Ti5Si3 (pentatitanium trisilicide) [No. 193], Cr(i) diffusion / DFT-r2SCAN (remark: not checked against measurements) / solution energy at the highest saddle point, relative to bulk Cr: 2.94 eV